First-principles data

Q: What does HSE give for Al2Ga3N3As2 (space group C2) (-1.5% biaxial strain in the (001) plane)?
A: The calculated band gap is 1.8 eV.

Q: What does r²SCAN+D3(BJ) give for monoclinic Ga4 In2 Se1 Te5 (space group Cm, #8) ((010)-plane biaxial strain: +3%)?
A: The calculated band gap is 1.2 eV.